- TiRuFeGe (space group F-43m, cubic): HSE06 hybrid DFT atomic volume 12.8 A^3/atom